Simulation summary

According to HSE, silver zinc phosphate (AgZnPO4) [I-4, no. 82] has a computed band gap Eg of 3.81 eV.
According to MS2, LaPdGaSn [R3m, no. 160] has a computed band gap Eg of 0.00 eV.
At the HSE level, KAlSiO4 [I-4] (+3.6% biaxial strain in the (110) plane) shows a computed band gap Eg of 6.12 eV.
According to HSE, CuHg2GaS4 [I-4, no. 82] has a computed band gap Eg of 0.98 eV.
According to HSEsol, HfZr2TiN4 [P-6m2] has a computed band gap Eg of 0.00 eV.
At the GGA-PBEsol level, CuAl5 [P2/m] (on the lattice of AgAl5) shows a computed band gap Eg of 0.00 eV.
According to r²SCAN+D3(BJ), CaLaAsSe [R3m, no. 160] has a computed band gap Eg of 1.06 eV.
At the HSEsol+SOC level, NbPd6Sn [P4/mmm, no. 123] shows a computed band gap Eg of 0.00 eV.